Calculated properties

According to PBE0-D3(BJ), the gas-phase reaction TeH(iBu) → TeH2 + Me2C=CH2 (remark: not checked against measurements) has a ΔH(298 K) of reaction of 84.4 kJ mol⁻¹ and a ΔS(298 K, 1 bar) for the reaction of 150 J/(mol K). At the PBE0-D3(BJ) level, the gas-phase reaction Sn(OiPr)2 → SnH(OiPr) + Me2CO (remark: not checked against measurements) shows a ΔH(298 K) of reaction of 138.6 kJ mol⁻¹ and a ΔS(298 K, 1 bar) for the reaction of 180 J/(mol K). According to ωB97M(2)//PBE0-D3(BJ), the gas-phase reaction InH2(OiPr) → InH + iPrOH (remark: not checked against measurements) has a ΔH(298 K) of reaction of 44.7 kJ mol⁻¹. At the ωB97M-V//ωB97X-D3(BJ) level, the gas-phase abstraction reaction of MoOCl₄ with CH₃ to give MoOCl₃ and CH₃Cl (remark: this method missed its lab check on transition metals' reaction enthalpies) shows a molar reaction enthalpy ΔrH at T = 298 K of -176.2 kJ mol⁻¹, a ΔrG(100 °C, 1 bar) of -188.8 kJ mol⁻¹, a ΔrG(200 °C, 1 bar) of -191.4 kJ mol⁻¹, a ΔrG(300 °C, 1 bar) of -193.6 kJ mol⁻¹ and a ΔrG(400 °C, 1 bar) of -195.6 kJ mol⁻¹. At the r2SCAN-D4//PBE0-D3(BJ) level, the gas-phase reaction GaI3 + HF → GaFI2 + HI shows a ΔH(298 K) of reaction of 40.2 kJ mol⁻¹. At the PBE0-D3(BJ) level, the gas-phase reaction InMe2Et → InHMe2 + C2H4 (remark: not checked against measurements) shows a ΔH(298 K) of reaction of 110.9 kJ mol⁻¹ and a ΔS(298 K, 1 bar) for the reaction of 128 J/(mol K). At the PBE0-D3(BJ) level, the gas-phase reaction SiCl3(NEtMe) → SiCl3(NHMe) + C2H4 (remark: not checked against measurements) shows a ΔH(298 K) of reaction of 90.5 kJ mol⁻¹ and a ΔS(298 K, 1 bar) for the reaction of 169 J/(mol K). At the rev-vdW-DF2//PBE0-D3(BJ) level, the gas-phase reaction cymene → cyclo[C(CH3)CHCHC(CHCH3)CHCH] + CH3 (cymene: p-cymene) shows an enthalpy change for the reaction at 298 K of 303.7 kJ mol⁻¹. At the optB88-vdW//PBE0-D3(BJ) level, the gas-phase reaction CHCCHCCHCHO → CHCCHCCH + HCO (remark: not checked against measurements) shows an enthalpy change for the reaction at 298 K of 284.7 kJ mol⁻¹. According to ωB97M(2)//PBE0-D3(BJ), the gas-phase reaction InMe2(OiPr) + NH3 → InMe(NH2)(OiPr) + CH4 (remark: not checked against measurements) has a ΔH(298 K) of reaction of -32.7 kJ mol⁻¹. According to ωB97M-V//ωB97X-D3(BJ), the gas-phase ligand exchange InF3 + AlI3 → InF2I + AlFI2 (remark: not checked against measurements) has a molar reaction enthalpy ΔrH at T = 298 K of -129.5 kJ mol⁻¹, a ΔrG(100 °C, 1 bar) of -136.5 kJ mol⁻¹, a ΔrG(200 °C, 1 bar) of -138.6 kJ mol⁻¹, a ΔrG(300 °C, 1 bar) of -140.7 kJ mol⁻¹ and a ΔrG(400 °C, 1 bar) of -142.8 kJ mol⁻¹. At the r2SCAN-D4//PBE0-D3(BJ) level, the gas-phase reaction Te(NHMe)2 → TeH(NHMe) + HN=CH2 (remark: not checked against measurements) shows a ΔH(298 K) of reaction of 88.4 kJ mol⁻¹. At the CCSD(T)//PBE0-D3(BJ) level, the gas-phase reaction Pt(MeCp)Me3 + NH3 → PtMe3(NH2) + MeCpH (remark: not checked against measurements) shows a ΔH(298 K) of reaction of 168.7 kJ mol⁻¹. At the PW6B95-D3(BJ)//ωB97X-D3(BJ) level, the reaction of MoF₅ with HI to form MoF₄I and HF in the gas phase (remark: the same calculation in ωB97M-V missed its lab check on transition metals' reaction enthalpies) shows a molar reaction enthalpy ΔrH at T = 298 K of -14.4 kJ mol⁻¹. At the PBE0-D3(BJ) level, the gas-phase reaction BiH2(hmds) → BiH + SiMe3(NHSiMe3) (hmds: bis(trimethylsilyl)amido) (remark: not checked against measurements; spin-orbit coupling is treated only roughly) shows a ΔH(298 K) of reaction of -10.1 kJ mol⁻¹ and a ΔS(298 K, 1 bar) for the reaction of 157 J/(mol K). According to PW6B95-D3(BJ)//ωB97X-D3(BJ), the gas-phase reaction MoCl5 + SiF(OSiH3)3 → MoCl4F + SiCl(OSiH3)3 (second reactant: a molecular model of a fluoride; surface modeled: silica) (remark: not checked against measurements) has a molar reaction enthalpy ΔrH at T = 298 K of 44.9 kJ mol⁻¹. According to r2SCAN-D4//PBE0-D3(BJ), the gas-phase reaction Sb(OEt)3 → SbH(OEt)2 + MeCHO (remark: not checked against measurements) has a ΔH(298 K) of reaction of 122.4 kJ mol⁻¹. According to RPBE//PBE0-D3(BJ), the gas-phase reaction Al(CH3CH(CH2)CH3)2(iPr-amd) → AlH(CH3CH(CH2)CH3)(iPr-amd) + CH3C(CH2)CH3 (iPr-amd: N,N'-diisopropylacetamidinate) (remark: the same calculation in ωB97M-V missed its lab check) has an enthalpy change for the reaction at 298 K of 54.0 kJ mol⁻¹. According to r2SCAN-D4//ωB97X-D3(BJ), the reaction of TaCl₅ with N₂H₄ to form Ta(NH₂NH)Cl₄ and HCl in the gas phase (remark: the same calculation in ωB97M-V missed its lab check on transition metals' reaction enthalpies) has a molar reaction enthalpy ΔrH at T = 298 K of -20.7 kJ mol⁻¹. At the PW6B95-D3(BJ)//ωB97X-D3(BJ) level, the reaction of NbCl₅ with HI to form NbCl₄I and HCl in the gas phase (remark: the same calculation in ωB97M-V missed its lab check on transition metals' reaction enthalpies) shows a molar reaction enthalpy ΔrH at T = 298 K of 3.0 kJ mol⁻¹. At the PW6B95-D3(BJ)//ωB97X-D3(BJ) level, the gas-phase ligand exchange WH2Cp2 + Al(CH3)3 → WH(CH3)Cp2 + AlH(CH3)2 (remark: not checked against measurements) shows a molar reaction enthalpy ΔrH at T = 298 K of 75.7 kJ mol⁻¹. At the PW6B95-D3(BJ)//ωB97X-D3(BJ) level, the gas-phase reaction Ru(C2H5)Cp(CO) + Si(CH3)(OSiH3)3 → Ru(Si(OSiH3)3)(C2H5)(CH3)Cp(CO) (second reactant: a molecular model of a methyl; surface modeled: a low-k organosilicate) (remark: not checked against measurements) shows a molar reaction enthalpy ΔrH at T = 298 K of 7.1 kJ mol⁻¹. According to ωB97M(2)//PBE0-D3(BJ), the gas-phase reaction InMe2(O2CH) → InHMe2 + CO2 (remark: not checked against measurements) has a ΔH(298 K) of reaction of 112.9 kJ mol⁻¹. At the PBE0-D3(BJ) level, the gas-phase reaction Al(CH3CH(CH2)CH3)2I → Al(CH3CH(CH2)CH3)(CH3)I + CH3CHCH2 (remark: not checked against measurements) shows an enthalpy change for the reaction at 298 K of 91.8 kJ mol⁻¹ and a reaction entropy change, ΔSr, at 298 K and 1 bar of 202 J/(mol K).